formula & space group & system & method & remark & result \\
\hline
Sc$_{6}$N$_{5}$ & C2/m & - & hybrid DFT (HSE06) & - & DOS near E$_{F}$ (about ±0.4 eV) 0.170 states/eV per atom \\
La$_{2}$FeIn$_{8}$ & P4/mmm & Ni replacing Fe (Ni$_\text{Fe}$), substitution level 1/4 & r²SCAN+rVV10 & not the ground state & substitutional energy -0.99 eV \\
HfTiGe$_{2}$O$_{8}$ & P2 & neutral Ge vacancy (V$_\text{Ge}$) (site 2 of 2), 24-atom simulation cell, with respect to the elemental phases & SCAN+rVV10 & doubtful: it includes the strain energy of another functional's geometry & formation enthalpy 10.95 eV \\
Sr$_{2}$Pd$_{3}$CuZn$_{4}$ & P$\bar{4}$m2 & - & PET-MAD-S 1.6 (machine-learned potential) & - & bulk modulus B 71 GPa \\
Ti3NbCo4Si4 & Pm & - & DFT-PBEsol & - & DOS near E$_{F}$ (about ±0.4 eV) 0.654 states/eV per atom; mixing energy relative to NbCoSi and TiCoSi in the R$\bar{3}$m structure -1.554 meV per atom \\
Ni$_{6}$InPdSn$_{3}$Sb & Pmm2 & - & hybrid DFT (HSE06) & - & calculated energy gap 0.00 eV \\
sodium gallium telluride (NaGaTe2) & #12 & - & DFT (r2SCAN) & - & atomic volume 27.6 Å^3/atom \\
Ca$_{8}$Sb$_{5}$Te & I$\bar{4}$ & neutral Sb vacancy (V$_\text{Sb}$) (site 2 of 2), 28-atom simulation cell, with respect to the elemental phases & WC & doubtful: it includes the strain energy of another functional's geometry & formation enthalpy 2.07 eV \\
La$_{2}$Cu$_{4}$AsP$_{2}$ & C222$_{1}$ & - & hybrid DFT (HSE06) & - & DOS near E$_{F}$ (about ±0.4 eV) 0.321 states/eV per atom \\
Ag4Cu & C2/m & (001) surface, 11.4 Å film & hybrid DFT (HSE06) & - & calculated energy gap 0.00 eV \\
PbSnS$_{2}$(010) & C2/m & 8.2 Å thick layer & DFT (r2SCAN) & doubtful: the cells may differ in a second way, such as a distortion that only some of them made, so their differences needn't come from the stated change & specific surface energy 0.15 J m-2 \\
CuHg$_{2}$BS$_{4}$(100) & I$\bar{4}$ & 10.9 Å thick layer & HSE12+SOC & - & E$_{vac}$ − E$_{VBM}$ 6.43 eV \\
V8Ni7Rh & Imm2 & - & DFT-PBEsol & - & DOS near E$_{F}$ (about ±0.4 eV) 1.238 states/eV per atom \\
Ru$_{4}$Cu$_{3}$Al$_{7}$ & P4/mmm & - & rev-vdW-DF2 & - & ΔE$_{f}$ -0.51 eV atom⁻¹ \\
Ag$_{5}$Al$_{7}$ & P2/m & Sn replacing Al (Sn$_\text{Al}$) (next to 7 Ag and 5 Al), substitution level 1/14 & DFT (r2SCAN) & - & DOS near E$_{F}$ (about ±0.4 eV) 0.307 states/eV per atom \\
Ru$_{2}$NiCuAl$_{4}$ & Cm & - & DFT (r2SCAN) & - & a-axis length 5.680 Å; unit-cell edge length b 5.681 Å; unit-cell edge length c 6.962 Å \\